We ran HSE06 on r2SCAN+rVV10 geometries on a free-standing (111) film of 3 cation layers cut from polar orthorhombic (Pca21) ZrO2 (polar axis c, with 1 × (F⁻ added on the positive face and O replaced by F on the negative face) per 46 Å² cell) (remark: this method missed its lab check; the k-mesh can miss a band edge) and found that its IE from the bulk valence band edge (P⁺ face) is 8.33 eV and its bulk-referenced IP on the negative side of the polarization is 7.96 eV.
When a Pca2_1 HfO2 (010) slab in vacuum (6 cation layers) (polar axis: c, surface substitution: O by NH, 1 per face, cell area: 26 Å²) is calculated with HSE06 on r2SCAN+rVV10 geometries (remark: this method missed its lab check; sensitive to the arrangement of H; the k-mesh can miss a band edge), the E_vac − E_VBM(bulk) averaged over both surfaces is 7.75 eV.
When a free-standing Hf0.5Zr0.5O2 slab (parent phase: monoclinic P21/c, orientation: (111), cation layers: 5) (layered Hf/Zr ordering, 3 adsorbed H2O per face, 49 Å² surface cell) is calculated with r2SCAN+rVV10 (remark: the same calculation in HSE06 missed its lab check; sensitive to the arrangement of H; the k-mesh can miss a band edge), the bulk-referenced ionization potential on the side with the higher vacuum level is 6.73 eV and the IE from the bulk valence band edge (lower-E_vac face) is 6.68 eV.